Simulation summary

| Formula | Case | Functional | Remark | Energy of the transition state relative to the neutral dangling bond alone, H2 in the gas and a hole at the valence edge of 4H-SiC [eV] |
|---|---|---|---|---|
| a C dangling bond (backed by three Si) near the interface of Al2O3 on 4H-SiC(0001) | 1.0 Å into the 4H-SiC from interface 2, the C face, (000-1), of 4H-SiC against Al2O3, total charge +1, reaction: among the atoms of C-H + H in a bond of the channel, a step that breaks C-Si, C-H and Si-H and forms C-H, C-Si and O-Al | hybrid DFT (HSE06) | one path at one site in one model; a more direct path may be much lower; this method missed its lab check | -1.06 |
| C DB with three Si nearest neighbours near the interface of SiO2/4H-SiC, polar faces | 0.8 Å into the 4H-SiC from interface 2, the C face, (000-1), of 4H-SiC against SiO2, total charge +1, reaction: among the atoms of C-H + H in a bond of the channel, a step that breaks C-H and Si-H and forms C-H and C-Si | DFT (r2SCAN) | one path at one site in one model; a more direct path may be much lower; the same calculation in HSE06 missed its lab check | -0.49 |